[TASK] O vacancy near the interface of SiO2 on Si0.75Ge0.25(001) at its own lattice constant, layer: amorphous SiO2, distance from interface 1: 0.0 Å, bonded atoms: 2 Si (remark: one site in one model; shallow levels aren't counted): stable charge across the gap of Si0.75Ge0.25 = 0.00 e